We ran PET-MAD-S 1.6 (machine-learned potential) on Li2LuBiTe4 (P2/m) and found that its frequency of the lowest Γ-point optical mode (negative values denote imaginary frequencies) is 29.54 1/cm.

We ran PBEsol on CoPd5 (P-62m) and found that its frequency of the lowest Γ-point optical mode (negative values denote imaginary frequencies) is 104.5 1/cm.

When KAl2NbO6 (R3) is calculated with r²SCAN, the frequency of the lowest Γ-point optical mode (negative values denote imaginary frequencies) is 183.3 1/cm, the ε∞ (isotropic average) is 3.921, the directionally averaged long-wavelength refractive index is 1.980 and the ne − no is -0.093.

When Cs3RbS2 (P-4m2) (pressure: 0.5 GPa) is calculated with PBEsol, the frequency of the lowest Γ-point optical mode (negative values denote imaginary frequencies) is 41.09 1/cm.

We ran GFN1-xTB (tight binding) on Ga3AlNAs3 (P3m1) and found that its frequency of the lowest Γ-point optical mode (negative values denote imaginary frequencies) is 35.51 1/cm.

When InBiS4 (P2/c) is calculated with r²SCAN, the frequency of the lowest Γ-point optical mode (negative values denote imaginary frequencies) is -60.58 1/cm.

We ran HSE06 on Ba3FeBi2O9 (P-3m1) and found that its frequency of the lowest Γ-point optical mode (negative values denote imaginary frequencies) is 68.42 1/cm.

We ran PBEsol on Pd3RuSi8 (Pm-3m) and found that its frequency of the lowest Γ-point optical mode (negative values denote imaginary frequencies) is 102.0 1/cm.

When Au2CdZn (P4/mmm) is calculated with LDA, the frequency of the lowest Γ-point optical mode (negative values denote imaginary frequencies) is 69.53 1/cm.

When ZnAlBO4 (I-4) (-0.8% biaxial strain in the (001) plane) is calculated with r²SCAN, the frequency of the lowest Γ-point optical mode (negative values denote imaginary frequencies) is 186.8 1/cm, the ε∞ (isotropic average) is 2.965, the directionally averaged long-wavelength refractive index is 1.722 and the ne − no is -0.002.

When Rb2NaIrO6 (Fm-3m) is calculated with SevenNet-0 (machine-learned potential), the frequency of the lowest Γ-point optical mode (negative values denote imaginary frequencies) is 72.59 1/cm.

When SiGe3 (Cmcm) is calculated with PBEsol, the frequency of the lowest Γ-point optical mode (negative values denote imaginary frequencies) is 59.24 1/cm, the average lattice thermal conductivity at 300 K is 45.81 W/mK and the isotropic average of the lattice thermal conductivity tensor at 300 K in the absence of isotopic disorder is 52.20 W/mK.

When Rb2HSeI (P21/m) is calculated with r²SCAN, the frequency of the lowest Γ-point optical mode (negative values denote imaginary frequencies) is 27.28 1/cm, the ε∞ (isotropic average) is 2.738 and the directionally averaged long-wavelength refractive index is 1.655.

When Cu2GaAlO4 (P-3m1) (pressure: 8 GPa) is calculated with r²SCAN, the frequency of the lowest Γ-point optical mode (negative values denote imaginary frequencies) is 29.95 1/cm, the average lattice thermal conductivity at 300 K is 51.01 W/mK, the lattice contribution to the thermal conductivity normal to the c axis at 300 K is 46.13 W/mK, the κph ∥ c at 300 K is 60.78 W/mK and the isotropic average of the lattice thermal conductivity tensor at 300 K in the absence of isotopic disorder is 52.03 W/mK.

We ran r²SCAN on CdZn3Se4 (R3m) (+2.4% biaxial strain in the (11-20) plane, other dimensions held) and found that its frequency of the lowest Γ-point optical mode (negative values denote imaginary frequencies) is 36.21 1/cm.

When EuRhGa (P4/nmm) is calculated with MACE-MPA-0 (machine-learned potential), the frequency of the lowest Γ-point optical mode (negative values denote imaginary frequencies) is 78.75 1/cm.